Calculated properties

Calculations on neutral Al on the Ru site (Al_Ru) in RuNi₂Al₃ [P3̄m1, #164] (36 atoms per supercell, pure elements as reference) with DFT (r2SCAN) (remark: doubtful) yield a formation energy of 1.43 eV. Calculations on Y₃N₂(112̄0) [R3̄m, #166] (5.2 Å thick film) with DFT (r2SCAN) yield a vacuum work function of 2.76 eV. With hybrid DFT (HSE06), we obtain for a substitutional Sb impurity at the Te site (Sb_Te) (site 3 of 3) in Sr₂GeTe₄ [Ama2, #40] (1 of 16 replaced) (remark: doubtful) a calculated largest Eg near the Fermi energy of 0.390 eV. Calculations on Co4Pd8NiPt3 [R3m] with PET-OMat-S (machine-learned potential) yield a ΔEf of -0.03 eV per atom. Calculations on a nanosheet of FeMoO₄Cl [P4/nmm, #129] (2 ML) with rev-vdW-DF2 (remark: not the ground state) yield an IP of 7.67 eV. Calculations on BaAgSn [P213] with DFT (PBEsol) yield a ΔEf of -0.44 eV per atom. With DFT (PBEsol), we obtain for neutral As on the Mg site (As_Mg) in Mg₂Ir₅B₂As [P4/mbm, #127] (calculated in a cell of 40 atoms) a density of states within about 0.4 eV of the Fermi energy of 0.287 states/eV per atom. Calculations on Y3CuGeSe7 [P63] with mBEEF yield a calculated largest Eg near the Fermi energy of 1.638 eV and a calculated HOMO-LUMO gap of 1.638 eV. Calculations on Sn4S5SeTe2 [Pm] with DFT-LDA yield a density of states within about 0.4 eV of the Fermi energy of 0.237 states/eV per atom. With DFT (PBEsol), we obtain for Zn₅S₂SeTe₂ [I4̄m2, #119] an elastic modulus C13 of 50.42 GPa, an elastic modulus C33 of 83.04 GPa, an elastic modulus C44 of 36.93 GPa, a VRH Poisson's ratio of 0.305, a speed of sound (longitudinal, polycrystalline) of 4.380 km/s and a polycrystalline shear wave velocity of 2.319 km/s. With DFT (r2SCAN), we obtain for CaNbIr₂Al(100) [I4̄m2, #119] (8.3 Å thick film) a vacuum work function of 3.80 eV. Calculations on a neutral vacant Zn site (Va_Zn) in La₂PdZn [P2₁/m, #11] (calculated in a cell of 32 atoms) with HISS yield a density of states within about 0.4 eV of the Fermi energy of 0.750 states/eV per atom. Calculations on a neutral vacant B site (Va_B) in Y₂Pd₆B [P4/mmm, #123] (calculated in a cell of 36 atoms) with GAM yield a density of states within about 0.4 eV of the Fermi energy of 0.272 states/eV per atom. Calculations on Ca₂PdAu(010) [P2₁/m, #11] (4.5 Å thick film) with hybrid DFT (HSE06) yield a vacuum work function of 3.15 eV. Calculations on the (101) surface of Rh4Ni [I4/m] (9.4 Å film) with DFT (r2SCAN) yield a surface formation energy of 2.70 J m-2. Calculations on La₃Y₂ScTe₆ [C2/m, #12] with hybrid DFT (HSE06) yield a density of states within about 0.4 eV of the Fermi energy of 0.538 states/eV per atom. Calculations on a substitutional Ru impurity at the Pt site (Ru_Pt) in pyrite-type platinum pernitride (1 of 8 replaced) with DFT (r2SCAN) yield a ΔE_sub of 0.80 eV. With MACE-MPA-0 (machine-learned potential), we obtain for LaNiCu2 [P-1] (remark: doubtful: it relaxed to a cell whose proportions differ from the given one's by over 8%) a VRH shear modulus G of 21.11 GPa, a Young's modulus (Voigt–Reuss–Hill average) of 57.74 GPa, a VRH Poisson's ratio of 0.367, a speed of sound (longitudinal, polycrystalline) of 3.628 km/s, a polycrystalline shear wave velocity of 1.661 km/s and a Debye temperature ΘD from the average sound velocity of 214.2 K. With DFT (PBEsol), we obtain for Fr₃KBrCl₃ [Amm2, #38] an electron band mass of 0.36 m_0. With DFT (PBEsol), we obtain for RhAg₈ [I4/mmm, #139] an average volume per atom of 16.2 A^3/atom. Calculations on the (100) facet of stishovite (silica) (10.5 Å thick film) with DFT (PBEsol) yield an IP of 8.59 eV. Experiment gives SiO2 (amorphous) an ionisation energy of 9.4 eV. With r²SCAN+rVV10, we obtain for a substitutional Ge impurity at the S site (Ge_S) in GaS (gallium(II) sulfide) [R3̄m, #166] (1 of 14 replaced) a ΔE_sub of 3.23 eV. With PBEsol+DMFT, we obtain for Mn₆FeCo₃Ge₆ [P312, #149] a calculated E_gap of 0.00 eV. Calculations on Mo2RhCo5 [Amm2] with DFT (PBEsol) (remark: doubtful: the average over energy may be far from the value at the Fermi level itself, and can even change the other way) yield a density of states within about 0.4 eV of the Fermi energy of 0.890 states/eV per atom and a spin polarization P close to the Fermi level of -1.05 %.